Q: What does RPBE ΔSCF on r2SCAN+rVV10 geometries give for a surface Cu atom (bonded to 8 Cu, and to N of the adsorbate; 0.1 Å above the adsorbate-free surface's top heavy atom; one of 4 alike) beside intact adsorbed NO on adsorbate-free Cu(100) (0.99 nm⁻² coverage)?
A: The Cu 2p3/2 core-level binding energy (CLBE, Fermi-level reference, aligned to one measured peak) is 932.67 eV and the EB(Cu 2p3/2) − EB(substrate Cu 2p3/2) is -0.14 eV.